First-principles data

mBEEF run on monoclinic Zr2NiCu(010) slab [P21/m], 8.3 Å film finished: density of states within about 0.2 eV of the Fermi level = 0.908 states/eV per atom